PBEsol + Landauer transport gives the Ta-doped Σ5 (310)[001] symmetric tilt grain boundary in bcc Mo (taking the place of molybdenum atoms, 1.27 solute atoms per square nanometre) (remark: the same calculation in r2SCAN missed its lab check on pure metals' clean boundaries; the solute hardly binds there; the solute's site lies off the boundary plane; may not be converged) a ΔRA relative to the clean boundary of 0.030 fΩ m², a specific resistance of 0.668 fΩ m², a mean probability of electron backscattering at the interface of 45.8 % and an areal Landauer conductance of 0.6860 ×10¹⁵ S/m².